Simulation summary

Crystal	Symmetry	Method	Result	experiment
AlB2-type chromium diboride	-	GGA-PBEsol	density 5.45 g/cm³; energy above competing phases 80 meV/atom; states at Fermi level 0.51 per eV per atom	density = 5.2 g/cm³ (theoretical density)
orthorhombic Ga2VO4	Imma	r2SCAN meta-GGA	density 5.80 g/cm³; energy above competing phases 73 meV/atom; cohesive energy 5.24 eV/atom; states at Fermi level 0.11 per eV per atom	-
orthorhombic ErFe5Al7	Imm2	r2SCAN meta-GGA	density 5.64 g/cm³; energy above competing phases -3 meV/atom; states at Fermi level 0.37 per eV per atom	-
monoclinic Sc3ReSi3	P21/c	r2SCAN meta-GGA	density 5.58 g/cm³; energy above competing phases 10 meV/atom; cohesive energy 5.59 eV/atom; states at Fermi level 0.38 per eV per atom	-
Pd8AuBi2	C2/m	r²SCAN+rVV10	density 13.18 g/cm³; energy above competing phases 38 meV/atom; cohesive energy 4.23 eV/atom; states at Fermi level 0.42 per eV per atom	-
orthorhombic Ta5Au	Cmmm	r2SCAN meta-GGA	density 17.15 g/cm³; energy above competing phases 58 meV/atom; cohesive energy 7.23 eV/atom; states at Fermi level 0.89 per eV per atom	-
orthorhombic Rh2Sb	Pnma	r2SCAN meta-GGA	density 11.26 g/cm³; energy above competing phases 6 meV/atom; cohesive energy 4.82 eV/atom; states at Fermi level 0.61 per eV per atom	-
tetragonal Ni15Cu4Ga	P4/mmm	r2SCAN meta-GGA	density 9.28 g/cm³; energy above competing phases 47 meV/atom; cohesive energy 4.42 eV/atom; states at Fermi level 0.76 per eV per atom	-